Simulation summary

NbNiRh (Amm2) was studied in DFT (r2SCAN), where its number of electrons in occupied 4d states per Nb atom equals 4.2, its band center ε_4d − EF of occupied Nb states equals -3.08 eV, its number of electrons in occupied 3d states per Ni atom equals 8.8, its band center ε_3d − EF of occupied Ni states equals -2.08 eV, its number of electrons in occupied 4d states per Rh atom equals 8.2 and its band center ε_4d − EF of occupied Rh states equals -3.27 eV.

Within r²SCAN+rVV10, the cesium tin sulfide Cs₃SnS₃ (C2/c) is found to have a number of electrons in occupied 5p states per Cs atom of 6.0, a Cs 5p-band center vs. VBM (occupied states) of -8.19 eV, a number of electrons in occupied 5s states per Sn atom of 1.2, a Sn 5s-band center vs. VBM (occupied states) of -7.55 eV, a number of electrons in occupied 5p states per Sn atom of 2.2 and a number of electrons in occupied 3p states per S atom of 5.0.

Within r²SCAN+rVV10, C6H5F4NO3S (P21/c) is found to have a number of electrons in occupied 2p states per N atom of 2.6, a N 2p-band center vs. VBM (occupied states) of -7.36 eV, a number of electrons in occupied 3p states per S atom of 1.4, a S 3p-band center vs. VBM (occupied states) of -5.65 eV, a number of electrons in occupied 2p states per F atom of 5.1 and a F 2p-band center vs. VBM (occupied states) of -5.55 eV.

Within r²SCAN+rVV10, GdHBrF (R3̄m) is found to have a number of electrons in occupied 4p states per Br atom of 5.3, a Br 4p-band center vs. VBM (occupied states) of -1.50 eV, a number of electrons in occupied 2p states per F atom of 5.5 and a F 2p-band center vs. VBM (occupied states) of -5.03 eV.

Ti₂O(PO₄)₂ (C2/m) was studied in DFT (r2SCAN), where its number of electrons in occupied 3d states per Ti atom equals 1.9, its Ti 3d-band center vs. VBM (occupied states) equals -3.64 eV, its number of electrons in occupied 3p states per P atom equals 1.0, its P 3p-band center vs. VBM (occupied states) equals -5.22 eV, its number of electrons in occupied 2p states per O atom equals 4.9 and its O 2p-band center vs. VBM (occupied states) equals -2.90 eV.

C₈H₈Cl₄N₄Pt (Cmce) was studied in r²SCAN+rVV10, where its number of electrons in occupied 5d states per Pt atom equals 8.0, its Pt 5d-band center vs. VBM (occupied states) equals -3.57 eV, its number of electrons in occupied 2p states per C atom equals 2.8, its C 2p-band center vs. VBM (occupied states) equals -5.21 eV, its number of electrons in occupied 2p states per N atom equals 3.5 and its N 2p-band center vs. VBM (occupied states) equals -4.72 eV.

Within r²SCAN+rVV10, the cesium rubidium iridium chloride CsRb₂IrCl₆ (Pmmn) is found to have a number of electrons in occupied 5p states per Cs atom of 6.0, a Cs 5p-band center vs. VBM (occupied states) of -7.99 eV, a number of electrons in occupied 4p states per Rb atom of 6.0, a Rb 4p-band center vs. VBM (occupied states) of -10.16 eV, a number of electrons in occupied 5d states per Ir atom of 7.4 and an Ir 5d-band center vs. VBM (occupied states) of -2.07 eV.

Ca2O(SO4) (C2/m) was studied in DFT (r2SCAN), where its number of electrons in occupied 3p states per S atom equals 1.2, its S 3p-band center vs. VBM (occupied states) equals -7.80 eV, its number of electrons in occupied 2p states per O atom equals 5.1 and its O 2p-band center vs. VBM (occupied states) equals -3.72 eV.

intermetallic BaIrSn (C2/m) was studied in DFT (r2SCAN), where its number of electrons in occupied 5p states per Sn atom equals 3.2 and its band center ε_5p − EF of occupied Sn states equals -2.46 eV.

intermetallic Y₂Pt₂Al (C2/c) was studied in DFT (r2SCAN), where its number of electrons in occupied 4d states per Y atom equals 2.0, its band center ε_4d − EF of occupied Y states equals -2.66 eV, its number of electrons in occupied 5d states per Pt atom equals 9.0, its band center ε_5d − EF of occupied Pt states equals -3.92 eV, its number of electrons in occupied 3p states per Al atom equals 2.4 and its band center ε_3p − EF of occupied Al states equals -2.95 eV.

Within r²SCAN+rVV10, Tl₂Ag₂Se₃S (C2) is found to have a number of electrons in occupied 6s states per Tl atom of 1.3, a band center ε_6s − EF of occupied Tl states of -6.69 eV, a number of electrons in occupied 6p states per Tl atom of 1.5, a number of electrons in occupied 4d states per Ag atom of 9.8, a band center ε_4d − EF of occupied Ag states of -3.45 eV and a number of electrons in occupied 4p states per Se atom of 4.6.

Within r²SCAN+U, Ra₂GdCu₂CoO₇ (Pmmm) is found to have a number of electrons in occupied 3d states per Co atom of 7.1, a Co 3d-band center vs. VBM (occupied states) of -3.70 eV, a number of electrons in occupied 2p states per O atom of 5.1 and an O 2p-band center vs. VBM (occupied states) of -2.53 eV.

CuNb2O6 (C2) was studied in r²SCAN+U, where its number of electrons in occupied 3d states per Cu atom equals 9.1, its Cu 3d-band center vs. VBM (occupied states) equals -3.63 eV, its number of electrons in occupied 4d states per Nb atom equals 2.5, its Nb 4d-band center vs. VBM (occupied states) equals -4.24 eV, its number of electrons in occupied 2p states per O atom equals 4.9 and its O 2p-band center vs. VBM (occupied states) equals -3.04 eV.

the silver chromium tin sulfide AgCrSnS₃ (Cmcm) was studied in DFT (r2SCAN), where its number of electrons in occupied 4d states per Ag atom equals 9.8, its Ag 4d-band center vs. VBM (occupied states) equals -4.09 eV, its number of electrons in occupied 3d states per Cr atom equals 4.7, its Cr 3d-band center vs. VBM (occupied states) equals -2.46 eV, its number of electrons in occupied 5s states per Sn atom equals 1.6 and its Sn 5s-band center vs. VBM (occupied states) equals -6.41 eV.

the magnesium phosphide MgP₂ (Pna2₁) was studied in DFT (r2SCAN), where its number of electrons in occupied 3p states per P atom equals 3.9 and its P 3p-band center vs. VBM (occupied states) equals -2.95 eV.

BaMg2Zn2Ge2 (R-3m) was studied in DFT (r2SCAN), where its number of electrons in occupied 4p states per Ge atom equals 4.1 and its band center ε_4p − EF of occupied Ge states equals -2.77 eV.

Within DFT (r2SCAN), La2InAl5 (Amm2) is found to have a number of electrons in occupied 5d states per La atom of 2.4, a band center ε_5d − EF of occupied La states of -1.83 eV, a number of electrons in occupied 4f states per La atom of 0.1, a band center ε_4f − EF of occupied La states of -1.21 eV, a number of electrons in occupied 5s states per In atom of 1.0 and a band center ε_5s − EF of occupied In states of -5.48 eV.

the cesium barium vanadium telluride CsBaVTe₄ (P2₁/m) was studied in r²SCAN+rVV10, where its number of electrons in occupied 5p states per Cs atom equals 6.0, its Cs 5p-band center vs. VBM (occupied states) equals -8.55 eV, its number of electrons in occupied 5p states per Ba atom equals 6.0, its Ba 5p-band center vs. VBM (occupied states) equals -13.41 eV, its number of electrons in occupied 3d states per V atom equals 3.8 and its V 3d-band center vs. VBM (occupied states) equals -2.16 eV.

Sc₃Cu₄Ge₂Si₂ (Immm) was studied in DFT (r2SCAN), where its number of electrons in occupied 4p states per Ge atom equals 3.3, its band center ε_4p − EF of occupied Ge states equals -3.14 eV, its number of electrons in occupied 3p states per Si atom equals 3.5 and its band center ε_3p − EF of occupied Si states equals -3.54 eV.

intermetallic EuIrSn₂ (Cmcm) was studied in DFT (r2SCAN), where its number of electrons in occupied 5s states per Sn atom equals 1.3, its band center ε_5s − EF of occupied Sn states equals -7.78 eV, its number of electrons in occupied 5p states per Sn atom equals 2.6 and its band center ε_5p − EF of occupied Sn states equals -3.22 eV.

La4Mg5Ge6 (Cmc21) was studied in DFT (r2SCAN), where its number of electrons in occupied 4p states per Ge atom equals 3.6 and its band center ε_4p − EF of occupied Ge states equals -1.95 eV.

Within r²SCAN+rVV10, PaHTeBr (R3m) is found to have a number of electrons in occupied 6d states per Pa atom of 2.5, a band center ε_6d − EF of occupied Pa states of -4.36 eV, a number of electrons in occupied 5f states per Pa atom of 1.8, a band center ε_5f − EF of occupied Pa states of -1.44 eV, a number of electrons in occupied 1s states per H atom of 1.0 and a band center ε_1s − EF of occupied H states of -4.96 eV.

Within DFT (r2SCAN), intermetallic ScMg (P4/nmm) is found to have a number of electrons in occupied 3d states per Sc atom of 2.0 and a band center ε_3d − EF of occupied Sc states of -0.82 eV.

CaTa4S8 (P63/mmc) was studied in DFT (r2SCAN), where its number of electrons in occupied 5d states per Ta atom equals 3.9, its number of electrons in occupied 3p states per S atom equals 4.6 and its band center ε_3p − EF of occupied S states equals -3.72 eV.